HSE06 run on Al vacancy near the SiO₂/polar-Al₀.₂₅Ga₀.₇₅N interfaces, 0.6 Å into the Al0.25Ga0.75N from interface 1, the metal face, (0001), of Al0.25Ga0.75N against SiO2, at a site bonded to 3 N + 1 O (remark: one site in one model; a metastable level; includes a wider rearrangement of the stack; a broken-symmetry spin state; this method missed its lab check) finished: ε(+1/0) − E_VBM, Al₀.₂₅Ga₀.₇₅N = 2.09 eV, E_CBM(Al₀.₂₅Ga₀.₇₅N) − ε(+1/0) = 1.63 eV, Fermi level above the amorphous SiO₂ VBM at which charge states +1 and 0 have equal formation energy = 3.07 eV, energy from the +1/0 transition level up to the amorphous SiO₂ CBM = 4.41 eV
r2SCAN run on Al vacancy near the Si₃N₄/polar-Al₀.₂₅Ga₀.₇₅N interfaces, at 5.8 Å into Al₀.₂₅Ga₀.₇₅N off interface 1, the Al₀.₂₅Ga₀.₇₅N (0001) metal-polar face bordering Si₃N₄, with bonds to 4 N (remark: one site in one model; the same calculation in HSE06 missed its lab check) finished: ε(0/-1) − E_VBM, Al₀.₂₅Ga₀.₇₅N = 1.06 eV, ε(-1/-2) − E_VBM, Al₀.₂₅Ga₀.₇₅N = 1.43 eV, ε(-2/-3) − E_VBM, Al₀.₂₅Ga₀.₇₅N = 1.83 eV